r2SCAN+rVV10 predicts that Hg3AsSe4Br (space group P63mc, No. 186) has a highest phonon frequency ω_max of 275 1/cm, an average phonon frequency ⟨ω⟩ of 113 1/cm, a Debye temp. (from avg. phonon frequency) of 217 K, a maximum phonon gap of 37 1/cm, an energy of zero-point lattice vibrations of 21.0 meV/atom and a specific heat capacity at constant volume c_V (T = 298 K) of 0.202 J g⁻¹ K⁻¹. r²SCAN predicts that Ba3SrSb2O9 (space group P-1, No. 2) has a highest phonon frequency ω_max of 747 1/cm, an average phonon frequency ⟨ω⟩ of 294 1/cm, a Debye temp. (from avg. phonon frequency) of 564 K, a maximum phonon gap of 53 1/cm, an energy of zero-point lattice vibrations of 54.7 meV/atom and a specific heat capacity at constant volume c_V (T = 298 K) of 0.344 J g⁻¹ K⁻¹. r²SCAN gives MgSc2O4 (space group Fd-3m) a highest phonon frequency ω_max of 700 1/cm, a highest LO phonon frequency at Γ of 700 1/cm, an average phonon frequency ⟨ω⟩ of 379 1/cm, a Debye temp. (from avg. phonon frequency) of 727 K, a maximum phonon gap of 20 1/cm and an energy of zero-point lattice vibrations of 70.4 meV/atom. r²SCAN gives Ba2LaF8 (space group Immm) (remark: has imaginary modes; may be too low, without LO-TO splitting) a highest phonon frequency ω_max of 394 1/cm.